Calculated properties

| compound | space group | system | method | remark | result |
|---|---|---|---|---|---|
| C15b HfNi5 | - | - | DFT-PBEsol | doubtful | density of states within about 0.4 eV of the Fermi energy 1.073 states/eV per atom |
| Co-Pt-Pd compound Co4Pt3Pd | No. 65 | Ni substituting for Pt (next to 8 Co, 2 Pd and 2 Pt), 8.33% Ni doping | DFT-PBEsol | - | density of states within about 0.4 eV of the Fermi energy 1.190 states/eV per atom; electron spin polarization in an energy window around E_F -60.95 %; M_tot per cell 35.53 μ_B; maximum atom-resolved spin moment 1.831 μ_B |
| ZrWC | P3m1 | neutral W vacancy, 27-atom cell | DFT-r2SCAN | - | density of states within about 0.4 eV of the Fermi energy 0.459 states/eV per atom |
| titanium niobium aluminum carbide TiNbAlC | No. 187 | Ge substituting for Al (next to 6 Al and 6 Ti), (0001)-oriented, in-plane biaxial strain of +0.5%, 1 of 8 sites doped | DFT (LDA) | - | density of states within about 0.4 eV of the Fermi energy 0.350 states/eV per atom |
| ZrTa6C7 | R-3m | - | DFT-PBEsol | - | density of states within about 0.4 eV of the Fermi energy 0.295 states/eV per atom |
| W3GeSi5 | No. 42 | neutral Si monovacancy (next to 3 Ge, 2 Si and 5 W), cell size N_atoms = 27 | DFT-PBE | - | density of states within about 0.4 eV of the Fermi energy 0.345 states/eV per atom |
| yttrium boride YB6 | No. 221 | Ca substituting for Y, 1-in-4 replacement | DFT-r2SCAN | - | density of states within about 0.4 eV of the Fermi energy 0.106 states/eV per atom |
| L21 Ru2FeSn | - | neutral Sn-on-Ru antisite defect, cell size N_atoms = 32 | r2SCAN+rVV10 | - | density of states within about 0.4 eV of the Fermi energy 0.322 states/eV per atom; electron spin polarization in an energy window around E_F 14.06 %; M_tot per cell 34.86 μ_B; maximum atom-resolved spin moment 3.322 μ_B |
| W3AlMo2N6 | Cm | neutral Mo vacancy (site 2 of 2), 36-atom cell | DFT-r2SCAN | - | density of states within about 0.4 eV of the Fermi energy 0.325 states/eV per atom |
| Mo-Al compound Mo3Al | No. 71 | - | WC | - | density of states within about 0.4 eV of the Fermi energy 0.721 states/eV per atom |
| Ta3Al5 | P4/mmm | neutral Ta vacancy (site 1 of 3), 32-atom cell | DFT-r2SCAN | - | density of states within about 0.4 eV of the Fermi energy 0.460 states/eV per atom |
| CsAg4Se3 | P4/mmm | Cl substituting for Se (4-fold site), 1 in 12 | vdW-DF-C09 | - | density of states within about 0.4 eV of the Fermi energy 0.311 states/eV per atom |
| LiBeIrCu | F-43m | Zn substituting for Cu, 1 in 8 | DFT-r2SCAN | - | density of states within about 0.4 eV of the Fermi energy 0.233 states/eV per atom |
| B2 NiGa | No. 221 | neutral Ni monovacancy, cell size N_atoms = 32 | DFT-PBE | - | density of states within about 0.4 eV of the Fermi energy 0.481 states/eV per atom |
| TiGeSi | No. 43 | - | DFT (LDA) | - | density of states within about 0.4 eV of the Fermi energy 0.360 states/eV per atom |
| pyrite-type CuSe2 | - | - | SCAN | - | density of states within about 0.4 eV of the Fermi energy 0.565 states/eV per atom |
| Ge7C | P-43m | B substituting for C, 1 in 4 | DFT-PBE | doubtful | density of states within about 0.4 eV of the Fermi energy 0.133 states/eV per atom |
| Cu-Sn compound Cu3Sn | No. 194 | Pb substituting for Sn, 25% Pb doping | DFT-PBEsol | - | density of states within about 0.4 eV of the Fermi energy 0.285 states/eV per atom |
| Gd3InN | Pm-3m | - | PW91 | doubtful | density of states within about 0.4 eV of the Fermi energy 0.381 states/eV per atom; electron spin polarization in an energy window around E_F 18.66 % |
| bct Sn | No. 139 | - | DFT-PBE | - | density of states within about 0.4 eV of the Fermi energy 0.547 states/eV per atom |
| Hf2ZrSe3Te3 | No. 156 | - | r2SCAN+D3(BJ) | - | density of states within about 0.4 eV of the Fermi energy 0.171 states/eV per atom |
| tantalum molybdenum carbide TaMoC2 | No. 187 | neutral Ta monovacancy, cell size N_atoms = 36 | DFT-PBEsol | - | density of states within about 0.4 eV of the Fermi energy 0.457 states/eV per atom |
| Ge4Si3C3 | No. 8 | Al substituting for Ge (site 3 of 4), 1-in-12 replacement | DFT (LDA) | - | density of states within about 0.4 eV of the Fermi energy 0.200 states/eV per atom |
| ruthenium bromide RuBr3 | No. 193 | S substituting for Br, 1-in-18 replacement | optB88-vdW | - | density of states within about 0.4 eV of the Fermi energy 0.664 states/eV per atom |
| tantalum carbide Ta2C | No. 140 | - | DFT-r2SCAN | - | density of states within about 0.4 eV of the Fermi energy 0.446 states/eV per atom |
| Mn-Fe-Ni compound MnFe3Ni2 | No. 123 | Cu substituting for Ni, 25% Cu doping | LAK | - | density of states within about 0.4 eV of the Fermi energy 0.421 states/eV per atom; electron spin polarization in an energy window around E_F -30.28 %; M_tot per cell 25.15 μ_B; maximum atom-resolved spin moment 3.154 μ_B |
| strontium copper phosphide SrCuP | No. 194 | Se substituting for P, 1-in-8 replacement | revPBE | doubtful | density of states within about 0.4 eV of the Fermi energy 0.212 states/eV per atom |
| Ni-Pt compound NiPt7 | No. 123 | widely separated impurity pair | LDA (VWN) | - | density of states within about 0.4 eV of the Fermi energy 1.582 states/eV per atom; electron spin polarization in an energy window around E_F -14.45 %; M_tot per cell 3.804 μ_B; maximum atom-resolved spin moment 0.737 μ_B |
| SnGe7 | Amm2 | - | GFN1-xTB (tight binding) | - | density of states within about 0.4 eV of the Fermi energy 0.070 states/eV per atom |
| Ti-Mo-Al compound Ti2MoAl | No. 225 | neutral Mo-on-Al antisite defect, cell size N_atoms = 32 | DFT-PBEsol | doubtful: the average over energy may be far from the value at the Fermi level itself, and can even change the other way | density of states within about 0.4 eV of the Fermi energy 0.766 states/eV per atom |
| Li-Y-Hf-Zr compound LiYHfZr | No. 156 | Ta substituting for Hf, 25% Ta doping | WC | - | density of states within about 0.4 eV of the Fermi energy 1.057 states/eV per atom |
| MgHgB4C4 | No. 10 | - | DFT-PBE | - | density of states within about 0.4 eV of the Fermi energy 0.275 states/eV per atom |